DFT results

At the r²SCAN level, V<sub>2</sub>Se<sub>3</sub> in P-1 shows a (ρλ)_max (worst transport axis) of 305 ×10⁻¹⁶ Ω m² and a charge-current spin polarization P<sub>j</sub> of 100 %.
According to r²SCAN, Fe<sub>3</sub>Sn in Pmmn has a (ρλ)_max (worst transport axis) of 16.4 ×10⁻¹⁶ Ω m² and a charge-current spin polarization P<sub>j</sub> of 87 %.